DFT results

Ga<sub>4</sub>Au<sub>2</sub>Sc<sub>3</sub> (C2/m), substitutional Ge impurity at the Ga site (Ge<sub>Ga</sub>) (next to 1 Au and 2 Ga), 1 of 16 replaced | DFT (LDA) (remark: doubtful: it includes the strain energy of another functional's geometry) | substitution energy 0.06 eV
triclinic W2TiMoTe8 (tungsten titanium molybdenum telluride) (P1), neutral tungsten monovacancy, 24-atom supercell | DFT-r2SCAN | density of states within about 0.4 eV of the Fermi level 0.636 states/eV per atom
AlZn<sub>3</sub>Zr<sub>4</sub> (P4/mmm) | DFT-PBEsol | density of states within about 0.4 eV of the Fermi level 0.737 states/eV per atom
InCu<sub>3</sub> (C2/m), substitutional Ga impurity at the In site (Ga<sub>In</sub>), 1 of 8 replaced | DFT-r2SCAN | lattice constant a 5.402 Å | lattice constant b 5.398 Å | lattice constant c 7.941 Å | mean distance from the doped site to its 12 nearest neighbours 2.610 Å | change in volume per atom -1.474 %